Task: estimate the HSE result for the (100) surface of HfRhNiZn in I-4m2 (10.1 Å film).
Answer: work function 4.22 eV

Q: What does HSE give for the (1 1 0) face of MoWSi2 in P4mm, No. 99 (slab thickness = 8.9 Å)?
A: The work function is 4.53 eV.

Task: estimate the GGA-PBEsol result for the (100) surface of AuSn4Sb2 in C2/m (11.9 Å film).
Answer: work function 3.95 eV

Task: estimate the vdW-DF-C09 result for the (10-10) surface of Ru5Rh in R32 (4.0 Å film).
Answer: work function 4.36 eV